Q: What does r²SCAN give for the Zn4P6N12Te (100) surface (I-43m, No. 217) (outermost layer a half layer of P, subsurface 2 Zn)?
A: The vertical relaxation of surface phosphorus (negative towards the centre of the slab) is 0.14 angstrom.

Task: estimate the r²SCAN result for the (011) surface of orthorhombic NiGe (Pnma) (ending in Ge over Ni).
Answer: vertical relaxation of surface germanium (negative towards the centre of the slab) -0.08 angstrom

Q: What does r²SCAN give for the CuMgO2 (221) surface (Cmme, No. 67) (outermost layer a half layer of O, subsurface a half layer of Cu, a half layer of O and Mg2O2)?
A: The vertical relaxation of surface oxygen (negative towards the centre of the slab) is 0.38 angstrom.

Task: estimate the r²SCAN result for the (001) surface plane of gallium arsenate (GaAsO4) (C2221, No. 20) (outermost layer a half layer of Ga, subsurface O).
Answer: vertical relaxation of surface gallium (negative towards the centre of the slab) -1.20 angstrom

Q: What does r2SCAN+rVV10 give for the K2MnP2S6 (010) surface (P21/c, No. 14) (outermost layer K, subsurface S)?
A: The vertical relaxation of surface potassium (negative towards the centre of the slab) is -0.41 angstrom.

Task: estimate the r2SCAN+rVV10 result for the CaAl2Si2-type BaMg2As2 (10-11) surface (outermost layer Mg, subsurface As).
Answer: vertical relaxation of surface magnesium (negative towards the centre of the slab) -0.41 angstrom

Task: estimate the r2SCAN+U result for the MnNbO4 (001) surface (C2/m, No. 12) (outermost layer O, subsurface O and MnO).
Answer: vertical relaxation of surface oxygen (negative towards the centre of the slab) -0.03 angstrom

Task: estimate the r2SCAN+rVV10 result for the Ba3Si2As4 (001) surface (C2/c, No. 15) (outermost layer Si, subsurface As).
Answer: vertical relaxation of surface silicon (negative towards the centre of the slab) -0.63 angstrom